DFT results

According to PBEsol on HSE06 geometries, a C$_\text{i}$ center in diamond cubic Si (Fd-3m, no. 227) (charge +1, spin 1/2, about C2v symmetry, nucleus: Si with 4 Si at 2.35 to 2.36 Å, 7.02 Å from the atom with the most spin, mean of 4 alike) (remark: another electronic state than HSE06's; the isotropic part lacks core polarization) has an isotropic ²⁹Si hyperfine coupling a of -1.73 MHz and an axial ²⁹Si hyperfine coupling b (A∥ = a + 2b) of -1.19 MHz.